Computed values

Y2BiSbS6 in Pm; r2SCAN meta-GGA; highest Gamma-point phonon wavenumber of the calculated cell: 331.1 1/cm; ΔH_mix relative to YSbS3 (P21/m) and YBiS3 (P21/m): -0.589 meV atom⁻¹
BaHCl in P4/nmm; GGA-PBEsol; highest Gamma-point phonon wavenumber of the calculated cell: 888.8 1/cm
YO2 in Amm2; GGA-PBEsol; highest Gamma-point phonon wavenumber of the calculated cell: 842.0 1/cm
Ba2GeTe4 in P2_1/m; PET-OMat-S (machine-learned potential); highest Gamma-point phonon wavenumber of the calculated cell: 221.4 1/cm
GaCuO2 in C2/m; GGA-PBEsol (remark: doubtful: it relaxed to a cell whose proportions differ from the given one's by over 8%); highest Gamma-point phonon wavenumber of the calculated cell: 704.6 1/cm
Zn2SnGe2O8 in C2/m; rigid-ion Morse (force field); highest Gamma-point phonon wavenumber of the calculated cell: 860.2 1/cm
K2WO2F4 in C2/m; r2SCAN meta-GGA; highest Gamma-point phonon wavenumber of the calculated cell: 873.9 1/cm
In3GaAs2P2 in Pmm2; PET-OMAD-S+D3(BJ) (machine-learned potential); highest Gamma-point phonon wavenumber of the calculated cell: 340.4 1/cm; ΔH_mix relative to In3GaP4 (Pmm2) and In3GaAs4 (Pmm2): 2.418 meV atom⁻¹
Sn2SSe in Cm; GGA-PBEsol; highest Gamma-point phonon wavenumber of the calculated cell: 181.3 1/cm
CaMgY4O8 in Amm2; GGA-PBEsol; highest Gamma-point phonon wavenumber of the calculated cell: 594.7 1/cm
Si3Ge5 in P-43m; GGA-PBEsol; highest Gamma-point phonon wavenumber of the calculated cell: 399.0 1/cm; ΔE_mix vs. Fd-3m Ge and Fd-3m Si: 14.02 meV atom⁻¹
CaN6 in Fddd; HSE06 hybrid DFT; highest Gamma-point phonon wavenumber of the calculated cell: 2230 1/cm
CaSe3 in Cmcm; r2SCAN meta-GGA; highest Gamma-point phonon wavenumber of the calculated cell: 279.8 1/cm
CuInAl3GaO8 in R3m; r2SCAN meta-GGA; highest Gamma-point phonon wavenumber of the calculated cell: 781.5 1/cm; ΔH_mix relative to CuInAl4O8 (F-43m) and CuInGa4O8 (F-43m): 2.509 meV atom⁻¹
K2NaLiSe2 in P-4m2; GGA-PBEsol; highest Gamma-point phonon wavenumber of the calculated cell: 296.2 1/cm
ZnGaAlO4 in I-4; HSE06 hybrid DFT; highest Gamma-point phonon wavenumber of the calculated cell: 756.1 1/cm